| Crystal | Symmetry | System | Theory | Remark | Result |
|---|---|---|---|---|---|
| Au₂Ba₃CaCl₂O₄ | Pm | - | HSE06 | - | bulk modulus B_0 45 GPa |
| Rh₄TiZr₃ | P4/mmm | Hf atom occupying a Zr lattice site (Hf_Zr) (12-fold site), 1 out of 12 | PBEsol | - | substitutional energy -0.16 eV |
| Cr₃Ga₂Mn | P4mm | Ge atom occupying a Ga lattice site (Ge_Ga) (next to 6 Cr, 4 Ga and 4 Mn), 1 out of 8 | LDA | doubtful: it includes the strain energy of another functional's geometry | substitutional energy 0.12 eV |
| Se₃TeTiZr | P3m1 | - | r²SCAN+D3(BJ) | - | a 3.724 Å; cell length c 12.54 Å |